Computed values

Within r2SCAN+D3(BJ), orthorhombic Mo3ReS8 (Pmm2) is found to have an energy of formation of -0.9 eV per atom.
monoclinic ScInSi2O7 (C2) was studied in PW91, where its energy of formation equals -2.8 eV per atom.
Within PET-OMat-S (machine-learned potential), cubic Al3InSb4 (P-43m) is found to have an energy of formation of -0.1 eV per atom.
rhombohedral PdPtSTe (R3m) was studied in PET-OMat-S (machine-learned potential) (remark: doubtful: it includes the strain energy of another functional's geometry), where its energy of formation equals -0.2 eV per atom.
Within optB88-vdW, WVS4 (C2/m) (remark: doubtful: it includes the strain energy of another functional's geometry) is found to have an energy of formation of -1.0 eV per atom.
Within PBE+D3, Ba4SrAl9 (R3m) (remark: doubtful: it includes the strain energy of another functional's geometry) is found to have an energy of formation of -0.3 eV per atom.
Within PET-OMat-S (machine-learned potential), orthorhombic PtPd3Si4 (Cmc21) is found to have an energy of formation of -0.6 eV per atom.
Within DFT (PBE), monoclinic Li4Ge4TaNb3O20 (Pm) is found to have an energy of formation of -2.3 eV per atom.